With r2SCAN+rVV10, we obtain for the etch step HCl(g) → Cl (held as an anion, near the surface but with no covalent bond to it) + H (on 1 OH) (HCl splitting its H-Cl bond, starting over Al and O) on amorphous Al2O3 surface with 7.2 OH nm⁻² (in-plane supercell area: 1.11 nm2) (remark: not checked against measurements; no saddle was found; one patch of a glass that a learned potential made; the barrier from the intact adsorbed state is unknown; the surface is metastable, as it has a lower form) an activation barrier (from the start of the path) of 0.00 eV.
Calculations on aqueous-phase [Ga(C3H6NO2)(H2O)4]2+ (octahedral, singlet, ligand bound by 1 amine N and 1 carboxyl O; ligand, in any protonation state: L-alaninate) with ωB97M-V/SMD//B3LYP-D4 with no outer waters yield a HOMO energy of -10.460 eV, a LUMO energy (may be a diffuse state) of 0.224 eV, a continuum solvation energy of -1077.0 kJ/mol and a dipole moment (about the center of mass) of 24.26 D.
With HSE06 on r2SCAN+rVV10 geometries, we obtain for α-PbO2-like TiO2 with Hf occupying 1 of the Ti sites in 16 formula units (relaxed to zero stress) (remark: the same calculation in r2SCAN+rVV10 missed its lab check; these methods wrongly put other TiO2 phases below rutile; the α-PbO2-type cell's phonons weren't tested) an energy relative to the rutile phase of -16.1 meV per formula unit.
Calculations on an added Sc atom in a-SiCN:H (H content 39 at.%) (charge state 0, averaged over the lowest-energy site in each cell) with HSE06 on r2SCAN geometries (remark: not checked against measurements; the glass is a bond-switching model) yield a solution energy (against a free Sc atom) of -3.60 eV.
Calculations on a single Ir adatom on Al(111) (including any reaction with the surface) with RPBE (remark: the same calculation in r2SCAN+rVV10 missed its lab check; it reacts with the surface, and a lower structure may well be missing) yield a binding energy against the free atom (positive if bound) of 6.23 eV.
With r2SCAN, we obtain for a neutral C vacancy in NbC (space group Fm-3m, no. 225) (remark: not checked against measurements) a formation energy (against diamond) of 0.06 eV.
Calculations on (cyclopentadienyl)tris(dimethylamido)hafnium adsorbed on a full inhibitor layer of 1,3-dimethylimidazol-2-ylidene (bound by IMe → C5H7N2* + ½ H2; 3.4 per nm²), less one molecule per cell, on bare Cu(111) (1.48 nm² cell) with r2SCAN+rVV10 (remark: not checked against measurements) yield a molecular adsorption energy (negative if bound) of -0.99 eV.
With DD-r2SCAN, we obtain for a lattice vacancy in diamond-cubic Ge (space group Fd-3m, no. 227) (charge-state-specific ground-state geometry) (remark: the spin is unsure) a transition level above valence band (-1/-2) of 0.40 eV, a pressure coefficient of the transition level's height above the valence band (-1/-2) of -13 meV/GPa and a pressure coefficient of the transition level's depth below the conduction band (-1/-2) of 61 meV/GPa.
Calculations on an O atom (bonded to 3 Ga; 2.55 Å from the defect) (the higher in coupling of 2 such) at an O vacancy holding one H (charge -1; as H on metal; the missing O was bonded to 3 Ga; nearest metals Ga at 1.6 Å, Ga at 1.9 Å, Ga at 2.4 Å, Ga at 3.2 Å and Ga at 3.5 Å) in amorphous Ga2O3 with r2SCAN (remark: such values missed their lab check; a learned potential made the glass; metals trap two of the electrons, and in HSE06 such forms are almost never as stable as charge +1) yield a quadrupole coupling C_Q of ¹⁷O of 6.12 MHz and a field-gradient asymmetry η of 0.21.
With RPBE, we obtain for HfO2 (space group P21/c, no. 14) (monoclinic baddeleyite, a < b < c, β = 100°, under uniaxial compressive stress along [001]) a true compressive stress (at 12% compressive strain) of 21.7 GPa, a true compressive stress (at 14% compressive strain) of 24.1 GPa, a true compressive stress (at 16% compressive strain) of 25.6 GPa, a true compressive stress (at 18% compressive strain) of 31.8 GPa and a true compressive stress (at 19% compressive strain) of 36.6 GPa.
With r2SCAN+rVV10//rev-vdW-DF2, we obtain for a β-Mo2N(001) slab with a layer of O adatoms on its Mo/N-terminated surface (periodic surface cell of 1.08 square nanometres) (remark: not checked against measurements) a mean formation energy per adsorbate (0.9 per nm², against O2(g)) of -3.39 eV, a mean formation energy per adsorbate (3.7 per nm², against O2(g)) of -3.29 eV, a mean formation energy per adsorbate (5.6 per nm², against O2(g)) of -3.31 eV, a mean formation energy per adsorbate (7.4 per nm², against O2(g)) of -3.20 eV, a mean formation energy per adsorbate (9.3 per nm², against O2(g)) of -3.17 eV and a mean formation energy per adsorbate (11.1 per nm², against O2(g)) of -3.08 eV.
Calculations on N2O adsorbed on the hydroxylated anatase TiO2 (001) surface (4.7 terminal OH nm⁻²) (associative (non-dissociative) adsorption at 0.78 nm⁻²) with rev-vdW-DF2//r2SCAN+rVV10 (remark: not checked against measurements; the real surface's reconstruction is left out) yield an adsorption energy (negative if bound) of -0.28 eV.